Computed values

PbS(100) on top of cubic CdSe(110) was studied in r2SCAN+rVV10, where its work of separation equals 0.512 J/m², its shortest distance across equals 2.62 Å and its interface dipole equals -1.12 eV.

Ba$_{3}$SiO$_{5}$(112) on top of Y$_{3}$TaO$_{7}$(100) was studied in r2SCAN+rVV10, where its work of separation equals 1.88 J/m², its shortest distance across equals 2.21 Å and its interface dipole equals -1.90 eV.

a vertical Bi$_{2}$Te$_{2}$S/SiH heterostructure of monolayers was studied in HSE06 with r2SCAN's spin-orbit shift, where its computed lower sheet's gap equals 2.91 eV.

a NbRuSb(110)/Cu$_{2}$SiSe$_{3}$(010) stack was studied in r2SCAN+rVV10 with HSE06 band edges, where its valence offset (film less substrate) equals 0.0366 eV and its conduction offset (film less substrate) equals -0.383 eV.